Simulation summary

Q: What does DFT-r2SCAN give for a vacancy of Si next to interstitial H in alpha-quartz SiO2 (P3221) (charge -3)?
A: The Bader atomic charge at a single Si site (distance to defect centre: 4.6 Å) is 3.21 e, the Bader atomic charge at a single O site (distance to defect centre: 4.6 Å) is -1.61 e, the Bader atomic charge at a single O site (distance to defect centre: 4.8 Å) is -1.61 e, the Bader atomic charge at a single Si site (distance to defect centre: 5.5 Å) is 3.18 e and the Bader atomic charge at a single O site (distance to defect centre: 6.1 Å) is -1.60 e.